Computed values

We ran r2SCAN on Al2 Be10 C5 N2 (R3m, #160) and found that its volume is 7.5 Å³/atom.

When Fe1 Mn2 Si1 (F-43m, #216) (spin-restricted) is calculated with r2SCAN, the bulk modulus is 292 GPa.